Simulation summary

compound  case  method  remark  result
amorphous HfO2 with 6.7×10¹⁴ OH/cm²  reaction O-H* + Ru(tmm)(CO)3 → O-Ru(CO)3(tmm·H)* (Ru(tmm)(CO)3 = tricarbonyl(trimethylenemethane)ruthenium) at a full inhibitor layer of acetylacetone (enol) (bound by Hacac + OH* → C5H7O2* + H2O; 3.3 per nm²), supercell area of 1.19 nm²  r²SCAN+rVV10  not checked against measurements; a surface atom is drawn up, over an unknown barrier; one patch of a glass that a learned potential made  ΔE, separated reactants → adsorbed products 1.98 eV
the reaction CHCCHCHCCH* → CHCCHCHCC* + H* on Ru(10-11)  -  r²SCAN+rVV10//rev-vdW-DF2  not checked against measurements  energy of reaction with all species adsorbed separately -0.32 eV
amorphous Si3N4, surface groups: 4.3 NH2/nm² + 4.3 NH/nm²  reaction [C5H8O2]H* + RuO4 → [C5H8O2]ORuO2(OH)* at a full inhibitor layer of pivalic acid (bound by tBuCOOH + NH2* → C5H9O2* + NH3; 3.4 per nm²), less one molecule per cell,, supercell area of 1.16 nm²  optB88-vdW//r²SCAN+rVV10  not checked against measurements; its edge-sharing tetrahedra may be unusually reactive; one patch of a glass that a learned potential made; the slab has a lower form  ΔE, separated reactants → adsorbed products -1.16 eV
amorphous Ta2O5 with 4.7 OH per nm²  reaction [C2H3O2]* + MoCl5 → Cl* + [C2H3O2]MoCl4* at a full inhibitor layer of acetic acid (bound by AcOH + OH* → C2H3O2* + H2O; 3.9 per nm²), less one molecule per cell,, 1.27 nm² cell  optB88-vdW//r²SCAN+rVV10  not checked against measurements; in the adsorbed product the ligand only bridges to the surface; one patch of a glass that a learned potential made; other bonds change too; the slab has a lower form  ΔE, separated reactants → adsorbed products -1.58 eV